Relaxed structures from a DFT study of the As vacancy at the As core of the perfect 60° dislocation in GaAs (F-43m)

They can include metastable forms and reference structures, such as a clean host or a free molecule. Learned potentials proposed many of the starting structures, and made any amorphous part.

The defect in the dipole's cell (As287Ga288, charge -1), relaxed in r2SCAN:
575
Lattice="18.9511 -19.7375 -0.8986 22.6495 19.7375 0.508 0 0 16.0337" pbc="T T T"
As 24.829 -0.434 -0.216
As 23.022 -3.71 0.025
Ga 18.345 -2.886 0.009
Ga 25.326 -2.872 0.026
Ga 23.185 -6.174 0.148
As 16.12 -3.772 0.079
As 20.642 -16.864 0.201
Ga 23.024 -16.033 0.198
As 23.188 -13.563 0.232
As 25.607 -10.279 0.235
Ga 20.93 -9.456 0.223
As 20.88 -6.995 0.168
As 27.962 -6.929 0.215
Ga 16.275 -6.205 0.22
As 30.34 -3.44 0.195
Ga 16.123 -16.034 0.261
As 16.275 -13.579 0.32
Ga 25.553 -12.772 0.252
Ga 18.581 -12.743 0.26
As 18.626 -10.288 0.264
Ga 27.956 -9.453 0.281
Ga 30.302 -6.001 0.28
As 11.117 -0.664 0.346
Ga 14.07 -9.468 0.379
As 14.014 -7.049 0.382
Ga 11.64 -3.031 0.378
As 11.782 -10.268 0.508
Ga 32.877 -2.739 0.495
Ga 9.476 -6.335 0.612
As 7.166 -7.036 0.713
As 9.457 -3.961 0.742
As 40.421 -0.44 0.655
As 33.5 -0.315 0.735
Ga 35.912 0.449 0.689
As 36.458 2.874 0.833
Ga 5.16 -2.856 0.862
As 5.62 -0.435 1.021
Ga 1.196 0.437 1.037
Ga 32.137 3.983 1.008
Ga 34.442 7.063 0.958
Ga 8.017 0.261 1.128
As 8.763 2.695 1.125
As 29.901 3.122 1.146
As 32.13 6.372 1.058
Ga 27.56 7.087 1.238
Ga 29.816 10.298 1.156
Ga 11.298 3.303 1.34
As 11.303 5.915 1.282
As 13.648 9.406 1.289
As 27.524 9.505 1.253
Ga 25.331 13.59 1.334
Ga 25.442 3.747 1.415
As 18.387 6.129 1.419
As 25.313 6.192 1.354
Ga 13.623 6.866 1.353
Ga 20.695 6.97 1.412
As 20.661 9.432 1.379
Ga 15.988 10.247 1.358
Ga 22.967 10.277 1.352
As 16.058 12.743 1.358
As 23.025 12.733 1.376
Ga 18.418 13.547 1.397
As 25.495 16.038 1.407
As 16.217 2.795 1.496
As 23.209 2.86 1.512
Ga 18.522 3.662 1.516
As 18.617 16.015 1.454
Ga 20.993 16.86 1.459
As 14.361 -0.566 1.69
Ga 16.608 0.348 1.733
Ga 23.622 0.421 1.743
As 21.37 -0.445 1.768
As 28.278 -0.355 1.779
As 19.524 -3.72 2.039
Ga 14.939 -2.945 2.043
Ga 21.798 -2.886 2
As 26.61 -3.659 2.073
Ga 28.953 -2.771 2.127
Ga 30.269 0.914 2.067
Ga 19.537 -16.026 2.214
Ga 22.041 -12.737 2.237
As 22.095 -10.271 2.229
Ga 24.425 -9.456 2.228
As 17.426 -7.015 2.229
As 24.393 -6.979 2.169
Ga 19.703 -6.173 2.163
Ga 26.72 -6.142 2.194
As 17.197 -16.883 2.252
As 19.71 -13.567 2.257
Ga 15.182 -12.722 2.339
As 29.118 -10.338 2.303
Ga 17.487 -9.459 2.273
As 31.476 -6.9 2.314
As 15.2 -10.289 2.367
Ga 12.867 -6.246 2.404
As 12.75 -3.838 2.369
Ga 10.638 -9.486 2.537
Ga 33.851 -6.13 2.456
As 34.013 -3.641 2.505
As 10.612 -7.086 2.593
Ga 36.449 -2.864 2.565
Ga 6.096 -6.163 2.74
As 36.965 -0.431 2.681
Ga 39.35 0.42 2.669
As 6.201 -3.739 2.83
Ga 8.475 -2.898 2.753
Ga 32.571 0.738 2.783
Ga 35.462 3.8 2.857
As 35.538 6.223 2.938
As 9.276 -0.62 2.964
As 2.26 -0.418 3.039
As 33.171 3.094 2.979
Ga 4.646 0.428 3.067
As 5.198 2.859 3.099
Ga 7.652 3.614 3.127
Ga 30.996 7.137 3.086
As 30.968 9.54 3.139
Ga 28.759 3.919 3.167
As 7.752 6.107 3.163
As 28.719 6.327 3.225
Ga 10.137 6.861 3.24
As 24.12 9.464 3.346
Ga 12.485 10.3 3.266
Ga 26.402 10.326 3.274
As 26.445 12.76 3.319
As 12.53 2.361 3.4
As 26.598 2.921 3.425
As 14.822 5.995 3.372
As 21.882 6.16 3.417
Ga 17.153 6.896 3.408
Ga 24.161 7.015 3.362
As 17.154 9.394 3.367
Ga 19.486 10.237 3.382
As 19.561 12.71 3.397
Ga 21.893 13.555 3.39
Ga 24.431 16.886 3.431
As 19.763 2.85 3.535
Ga 14.862 3.447 3.461
Ga 22.035 3.703 3.5
As 22.091 16.015 3.453
Ga 12.925 -0.338 3.734
Ga 20.162 0.403 3.729
Ga 27.046 0.504 3.73
As 17.909 -0.458 3.75
As 24.829 -0.431 3.791
As 23.022 -3.709 4.033
Ga 18.33 -2.892 4.023
Ga 25.326 -2.87 4.033
As 16.092 -3.75 4.101
As 20.641 -16.863 4.211
Ga 23.024 -16.03 4.205
As 23.188 -13.561 4.241
As 25.607 -10.277 4.243
Ga 20.931 -9.454 4.231
As 20.879 -6.993 4.176
As 27.961 -6.929 4.222
Ga 16.272 -6.182 4.23
Ga 23.185 -6.173 4.157
As 30.339 -3.439 4.202
Ga 16.122 -16.032 4.27
As 16.275 -13.578 4.328
Ga 25.553 -12.77 4.26
Ga 18.582 -12.741 4.269
As 18.626 -10.286 4.272
Ga 27.955 -9.453 4.285
Ga 30.301 -6 4.286
Ga 11.795 -2.617 4.315
Ga 14.072 -9.464 4.386
As 14.016 -7.045 4.385
As 11.786 -10.27 4.511
Ga 32.876 -2.739 4.502
Ga 9.55 -6.177 4.612
As 7.234 -6.955 4.715
As 9.611 -3.753 4.684
As 40.419 -0.439 4.665
As 33.499 -0.315 4.743
Ga 35.911 0.449 4.697
As 36.458 2.874 4.841
Ga 5.188 -2.844 4.853
Ga 8.225 0.292 4.913
As 5.758 -0.44 5.047
Ga 1.193 0.438 5.048
Ga 32.137 3.983 5.014
Ga 34.444 7.062 4.963
As 8.799 2.735 5.147
As 32.132 6.372 5.064
As 29.901 3.123 5.153
Ga 27.575 7.114 5.246
Ga 29.851 10.36 5.163
Ga 11.32 3.404 5.281
As 11.307 5.966 5.27
Ga 13.639 6.884 5.34
As 13.653 9.417 5.289
As 27.554 9.541 5.259
Ga 25.339 13.597 5.337
Ga 25.449 3.76 5.423
As 18.397 6.141 5.424
As 25.326 6.209 5.361
Ga 20.703 6.979 5.414
As 20.666 9.44 5.385
Ga 15.993 10.253 5.359
Ga 22.972 10.284 5.356
As 16.06 12.746 5.363
As 23.032 12.74 5.382
Ga 18.42 13.549 5.403
As 25.515 16.046 5.415
As 16.248 2.807 5.496
As 23.216 2.868 5.519
Ga 18.545 3.678 5.509
As 18.618 16.016 5.462
Ga 20.994 16.861 5.467
As 14.541 -0.573 5.686
Ga 16.735 0.382 5.728
As 21.373 -0.438 5.778
As 28.278 -0.354 5.786
Ga 23.626 0.427 5.752
As 19.529 -3.719 6.045
Ga 21.801 -2.88 6.007
As 26.61 -3.658 6.081
Ga 14.969 -2.952 6.141
Ga 28.953 -2.771 6.135
Ga 30.268 0.915 6.073
Ga 19.536 -16.024 6.223
Ga 22.041 -12.736 6.246
As 22.095 -10.27 6.238
Ga 24.426 -9.455 6.237
As 17.426 -7.012 6.234
As 24.393 -6.978 6.177
Ga 19.704 -6.172 6.173
Ga 26.721 -6.141 6.202
As 17.197 -16.883 6.26
As 19.71 -13.565 6.266
Ga 15.182 -12.72 6.346
As 29.119 -10.334 6.309
Ga 17.487 -9.456 6.28
As 31.477 -6.898 6.32
As 12.742 -3.787 6.319
As 15.2 -10.286 6.374
Ga 12.872 -6.203 6.387
Ga 10.64 -9.472 6.527
Ga 33.853 -6.129 6.462
As 34.013 -3.64 6.512
As 10.62 -7.069 6.58
Ga 36.449 -2.864 6.573
Ga 6.098 -6.174 6.741
Ga 8.509 -3.035 6.749
As 36.964 -0.43 6.69
Ga 39.349 0.421 6.678
As 6.2 -3.748 6.83
Ga 32.569 0.739 6.791
Ga 35.461 3.801 6.865
As 35.538 6.224 6.944
As 9.102 -0.674 7.027
As 2.283 -0.416 7.036
Ga 4.679 0.427 7.043
As 33.17 3.095 6.986
As 5.202 2.862 7.106
Ga 7.646 3.616 7.137
Ga 30.999 7.142 7.088
As 30.971 9.546 7.143
Ga 28.76 3.922 7.173
As 7.754 6.109 7.172
As 28.721 6.331 7.232
As 12.674 2.696 7.343
Ga 10.137 6.868 7.251
Ga 12.487 10.302 7.271
Ga 26.404 10.326 7.277
As 26.445 12.76 7.322
As 26.6 2.923 7.433
As 14.877 6.111 7.375
As 21.883 6.164 7.423
Ga 17.201 6.959 7.416
Ga 24.162 7.018 7.368
As 17.178 9.438 7.375
As 24.121 9.467 7.351
Ga 19.506 10.261 7.39
As 19.572 12.728 7.404
Ga 21.903 13.565 7.396
Ga 24.44 16.891 7.432
Ga 13.208 0.236 7.523
As 19.767 2.856 7.541
Ga 14.988 3.623 7.455
Ga 22.038 3.708 7.507
As 22.1 16.023 7.459
Ga 27.049 0.505 7.738
As 17.935 -0.452 7.779
As 24.831 -0.43 7.8
Ga 20.183 0.411 7.753
As 23.024 -3.708 8.041
Ga 18.36 -2.886 8.038
Ga 25.329 -2.869 8.042
As 16.133 -3.772 8.138
As 20.644 -16.862 8.218
Ga 23.026 -16.03 8.213
As 23.189 -13.561 8.249
Ga 20.931 -9.453 8.239
As 20.881 -6.993 8.184
As 27.962 -6.927 8.231
Ga 16.282 -6.205 8.248
Ga 23.187 -6.172 8.165
As 30.339 -3.438 8.21
Ga 16.121 -16.032 8.277
As 16.274 -13.577 8.335
Ga 25.554 -12.769 8.27
Ga 18.58 -12.74 8.276
As 18.626 -10.285 8.279
As 25.608 -10.277 8.252
Ga 27.956 -9.45 8.295
Ga 30.302 -5.999 8.294
Ga 14.067 -9.453 8.387
As 14.011 -7.029 8.379
Ga 11.675 -3.026 8.383
As 11.162 -0.652 8.381
As 11.782 -10.26 8.509
Ga 32.875 -2.739 8.51
Ga 9.482 -6.337 8.619
As 7.169 -7.03 8.726
As 9.482 -3.958 8.724
As 40.427 -0.436 8.67
Ga 35.907 0.45 8.704
As 33.496 -0.314 8.751
As 36.457 2.874 8.848
Ga 5.196 -2.848 8.862
Ga 8.173 0.346 9.026
Ga 1.206 0.438 9.044
Ga 32.136 3.985 9.021
Ga 34.442 7.069 8.966
As 5.737 -0.434 9.056
As 8.831 2.759 9.149
As 32.13 6.375 9.069
As 29.901 3.123 9.16
Ga 29.819 10.302 9.172
Ga 11.369 3.443 9.304
As 11.318 5.995 9.283
Ga 27.562 7.09 9.255
As 13.658 9.438 9.301
As 27.526 9.509 9.268
Ga 25.343 13.598 9.343
Ga 25.444 3.751 9.431
As 18.406 6.151 9.434
As 25.314 6.196 9.369
Ga 13.652 6.914 9.356
Ga 20.711 6.984 9.424
As 20.672 9.446 9.393
Ga 16.001 10.267 9.37
Ga 22.977 10.287 9.364
As 23.036 12.743 9.389
As 16.064 12.757 9.373
Ga 18.424 13.556 9.411
As 25.52 16.048 9.417
As 16.26 2.831 9.504
As 23.212 2.863 9.529
Ga 18.558 3.685 9.523
As 18.621 16.021 9.47
Ga 20.998 16.864 9.473
As 14.471 -0.54 9.633
Ga 16.698 0.386 9.726
As 21.384 -0.441 9.795
As 28.276 -0.354 9.797
Ga 23.633 0.425 9.766
Ga 21.811 -2.883 10.021
As 19.539 -3.721 10.061
As 26.612 -3.659 10.09
Ga 14.944 -2.936 10.105
Ga 28.954 -2.77 10.145
Ga 30.267 0.916 10.085
Ga 19.534 -16.023 10.228
As 22.096 -10.269 10.245
Ga 24.426 -9.453 10.245
As 17.433 -7.022 10.25
As 24.394 -6.977 10.185
Ga 19.708 -6.175 10.183
Ga 26.723 -6.142 10.213
As 17.196 -16.882 10.267
As 19.709 -13.565 10.272
Ga 22.04 -12.734 10.253
As 29.12 -10.327 10.321
Ga 17.489 -9.464 10.291
As 31.478 -6.893 10.331
Ga 15.18 -12.719 10.351
As 15.198 -10.284 10.375
Ga 12.877 -6.255 10.413
As 12.753 -3.845 10.391
Ga 10.64 -9.501 10.544
Ga 33.854 -6.125 10.473
As 34.013 -3.637 10.521
As 10.615 -7.104 10.598
Ga 36.449 -2.862 10.581
As 36.962 -0.429 10.696
Ga 39.346 0.422 10.679
Ga 6.081 -6.194 10.756
Ga 8.476 -3.078 10.777
Ga 32.57 0.739 10.8
As 6.169 -3.764 10.851
Ga 35.461 3.803 10.872
As 35.536 6.227 10.95
As 2.279 -0.414 11.042
As 33.17 3.096 10.993
As 9.064 -0.711 11.074
Ga 4.667 0.432 11.061
As 5.208 2.863 11.113
Ga 30.995 7.13 11.1
Ga 7.66 3.617 11.153
Ga 28.757 3.914 11.183
As 7.759 6.11 11.181
As 28.717 6.322 11.242
As 30.966 9.53 11.154
Ga 10.141 6.878 11.266
Ga 12.488 10.31 11.285
Ga 26.395 10.316 11.289
As 26.431 12.75 11.334
As 12.672 2.699 11.359
As 26.596 2.919 11.443
As 14.878 6.116 11.386
As 21.882 6.161 11.434
Ga 17.204 6.962 11.424
Ga 24.159 7.012 11.379
As 17.179 9.441 11.384
As 24.114 9.461 11.362
Ga 19.508 10.263 11.398
As 19.574 12.729 11.412
Ga 21.905 13.566 11.403
Ga 24.443 16.891 11.437
Ga 13.159 0.231 11.511
Ga 14.99 3.627 11.466
Ga 22.038 3.705 11.519
As 22.102 16.024 11.465
As 19.767 2.855 11.555
As 17.916 -0.449 11.774
As 24.828 -0.432 11.816
Ga 20.171 0.409 11.755
Ga 27.046 0.502 11.751
Ga 18.346 -2.885 12.039
As 16.111 -3.759 12.122
As 23.029 -3.71 12.053
Ga 25.331 -2.871 12.052
As 20.641 -16.862 12.222
Ga 23.023 -16.025 12.218
Ga 20.932 -9.456 12.248
As 20.883 -6.996 12.195
As 27.963 -6.931 12.243
Ga 16.274 -6.198 12.249
Ga 23.188 -6.174 12.176
As 30.34 -3.44 12.221
Ga 16.12 -16.031 12.285
As 16.272 -13.576 12.343
As 23.188 -13.558 12.255
Ga 25.554 -12.767 12.278
Ga 18.581 -12.745 12.285
As 18.628 -10.291 12.289
As 25.608 -10.276 12.26
Ga 27.958 -9.455 12.311
Ga 30.303 -6.001 12.307
Ga 14.072 -9.476 12.4
As 14.017 -7.058 12.4
Ga 11.648 -3.02 12.421
As 11.129 -0.649 12.424
As 11.784 -10.275 12.527
Ga 32.876 -2.739 12.521
Ga 9.477 -6.355 12.633
As 7.163 -7.04 12.738
As 9.468 -3.975 12.748
As 40.415 -0.437 12.672
Ga 35.911 0.451 12.714
As 33.498 -0.313 12.76
Ga 5.174 -2.854 12.883
As 36.456 2.877 12.857
Ga 1.185 0.44 13.045
Ga 32.137 3.979 13.031
Ga 34.443 7.057 12.979
As 5.708 -0.439 13.073
Ga 8.146 0.321 13.078
As 32.13 6.368 13.08
As 8.821 2.74 13.164
As 29.901 3.118 13.169
Ga 29.814 10.293 13.182
Ga 11.356 3.431 13.326
As 11.314 5.987 13.295
Ga 27.559 7.084 13.264
As 13.656 9.434 13.311
As 27.521 9.503 13.278
Ga 25.44 3.746 13.443
As 18.4 6.147 13.444
As 25.311 6.191 13.38
Ga 13.648 6.908 13.369
Ga 20.705 6.979 13.434
As 20.667 9.441 13.403
Ga 15.999 10.264 13.38
Ga 22.971 10.282 13.374
As 23.027 12.738 13.4
As 16.063 12.755 13.382
Ga 18.423 13.554 13.42
Ga 25.333 13.592 13.356
As 25.504 16.042 13.43
As 16.248 2.825 13.517
As 23.206 2.86 13.541
Ga 18.546 3.68 13.534
As 18.619 16.02 13.477
Ga 20.996 16.862 13.479
As 14.463 -0.547 13.628
Ga 16.687 0.377 13.731
As 21.359 -0.442 13.807
As 28.279 -0.356 13.805
Ga 23.616 0.421 13.776
Ga 21.803 -2.883 14.025
As 19.532 -3.721 14.062
As 26.612 -3.66 14.1
Ga 14.941 -2.938 14.107
Ga 30.269 0.912 14.093
Ga 19.537 -16.027 14.238
As 24.394 -6.98 14.195
Ga 19.705 -6.175 14.19
Ga 26.722 -6.142 14.221
Ga 28.954 -2.772 14.154
As 17.197 -16.883 14.275
As 19.71 -13.568 14.282
Ga 22.041 -12.738 14.262
As 22.095 -10.272 14.255
As 29.12 -10.345 14.336
Ga 17.488 -9.464 14.297
Ga 24.426 -9.456 14.255
As 17.429 -7.021 14.251
As 31.477 -6.901 14.342
Ga 15.181 -12.723 14.364
As 15.199 -10.29 14.393
Ga 12.876 -6.266 14.421
As 12.756 -3.859 14.397
Ga 33.852 -6.131 14.483
As 34.014 -3.641 14.531
Ga 10.639 -9.503 14.556
As 10.613 -7.107 14.614
Ga 36.451 -2.864 14.59
As 36.966 -0.431 14.705
Ga 39.351 0.42 14.692
Ga 6.075 -6.197 14.768
Ga 8.464 -3.084 14.801
Ga 32.571 0.738 14.81
As 6.158 -3.77 14.864
Ga 35.461 3.801 14.884
As 2.241 -0.416 15.043
As 33.17 3.095 15.005
As 35.536 6.224 14.964
As 8.992 -0.715 15.135
Ga 4.609 0.443 15.052
As 5.193 2.864 15.115
Ga 30.995 7.128 15.109
Ga 7.645 3.615 15.16
Ga 28.759 3.913 15.192
As 7.753 6.107 15.186
As 30.965 9.528 15.164
As 28.717 6.32 15.25
Ga 10.141 6.849 15.29
Ga 12.486 10.297 15.299
Ga 26.391 10.312 15.299
As 26.425 12.745 15.345
As 12.654 2.675 15.382
As 14.867 6.102 15.399
As 21.874 6.155 15.445
Ga 17.192 6.951 15.435
Ga 24.153 7.007 15.389
As 17.173 9.431 15.394
As 24.109 9.456 15.372
Ga 19.502 10.256 15.408
As 19.568 12.723 15.423
Ga 21.898 13.561 15.415
Ga 24.429 16.887 15.449
Ga 13.164 0.21 15.523
As 26.598 2.917 15.451
Ga 14.967 3.612 15.48
Ga 22.025 3.698 15.53
As 22.092 16.019 15.475
As 19.75 2.849 15.568
As 17.872 -0.457 15.8
Ga 20.136 0.402 15.772
Ga 27.046 0.501 15.756
